Simulation summary

Ca3(PO4)2 (space group P-1) was studied in DFT-r2SCAN, where its magnetic moment per atom equals 0.0 μ_B/atom.
cubic Ba26NO26Y (space group Fm-3m) was studied in r2SCAN0, where its calculated Eg equals 3.1 eV.
Within DFT-r2SCAN, Sc2Se (space group P4/nmm) is found to have a Wulff-shape surface energy Σγ_hkl A_hkl/ΣA_hkl of 0.52 J/m2, a dominant facet family's share of the equilibrium crystal shape (ECS) area of 60 %, a flatness of the equilibrium crystal habit of 2.82, an elongation of the Wulff shape of 1, a sphericity of the equilibrium crystal shape of 0.72 and a formation energy E_f of 5 nm NPs of -1.065 eV/atom.
Within r2SCAN+rVV10, Sc4ZrN5 (space group Immm) is found to have a bulk modulus K of 228 GPa.
Sm4RhSn4 (space group C2/m) was studied in DFT-r2SCAN, where its mass per unit volume equals 8.13 g/cc, its ΔE vs. competing phases equals 18 meV/atom and its DOS at EF equals 0.69 per eV per atom.
orthorhombic Be3MgS2Se3Zn (space group Cmc2_1) (carriers: holes) was studied in HSE06 with spin-orbit coupling where it matters, averaged at 300 K, over all directions, where its average hole effective mass (HSE06) equals 0.64 m_0.
triclinic MoS24Sc23Se24 (space group P1) was studied in DFT-HSE06, where its calculated Eg equals 1.8 eV.
orthorhombic GeS3Sc4 (space group Pnnm) was studied in DFT-r2SCAN, where its ΔEf equals -1.8 eV/atom.
triclinic O13Ru3Sr3 (space group P-1) was studied in DFT-r2SCAN, where its ΔEf equals -1.7 eV/atom.
Within DFT-r2SCAN, orthorhombic Al4B2O9 (space group Cmc2_1) is found to have a shear modulus of 98 GPa and a Young's modulus (Y) of 246 GPa.
Within DFT-r2SCAN, the (10-14) surface of NdSmAl2O6 (space group R32) is found to have a specific surface energy of 1.6 J/m2.
chalcopyrite-type CuN2P was studied in r2SCAN+rVV10, where its bulk modulus K equals 227 GPa.
orthorhombic B6V5 (space group Cmmm) was studied in r2SCAN, from the Fermi surface, where its mean plasma frequency equals 4.11 eV.
rhombohedral Ta2Te3(10-17) (space group R-3m) was studied in DFT-r2SCAN, where its specific surface energy equals 0.1 J/m2.
F_{O} in cubic O3Sb2 (space group Fd-3m) was studied in the study of a defect (r2SCAN+rVV10, against HSE06's band edges), where its defect formation energy at mid-gap under the most favorable growth conditions equals 0.06 eV.
Within DFT-r2SCAN, monoclinic S3SiZn(110) (space group C2/m) is found to have a specific surface energy of 0.2 J/m2.